Computed values

With evGW0@r²SCAN, we obtain for orthorhombic MgAl2O4 (magnesium aluminum oxide) (Cmcm) (-0.5% axial strain in the [001] direction) a computed band gap Eg of 8.69 eV.
With DFT-LDA, we obtain for LaLu2Zn (P4mm) a computed band gap Eg of 0.00 eV.
With AM05, we obtain for orthorhombic In2Al3As3Bi2 (Imm2) an average volume per atom of 28.6 Å³ per atom.
With r2SCAN meta-GGA, we obtain for orthorhombic YGaAl2N4 (Pmm2) (+1.2% axial strain in the [010] direction) an average volume per atom of 12.3 Å³ per atom.
Calculations on BaTiV2O8 (P-3m1) with r2SCAN meta-GGA yield a formation energy from the elements of -2.98 eV atom⁻¹.
With GGA-PBEsol, we obtain for monoclinic CaSn5Te6 (C2/m) a directionally averaged hole effective mass (harmonic mean) of 0.108 m₀, a G_Hill of 27.10 GPa, an isotropic Young's modulus in the Voigt–Reuss–Hill (VRH) scheme of 67.90 GPa, a ν_VRH of 0.253 and a longitudinal wave velocity of the polycrystalline aggregate of 3.642 km s⁻¹.
Calculations on In2GaAsPSb (Cm) (+1.12% shear strain between [100] and [010]) with HSE06 hybrid DFT yield a computed minimum direct band gap of 0.458 eV, a strain energy per atom of 0.284 meV/atom and a shear stress component of 0.294 GPa.
Calculations on rhombohedral Co2Ge2STe3 (R3m) with DFT-LDA yield a DOS within ~0.2 eV of EF of 0.603 states/eV per atom.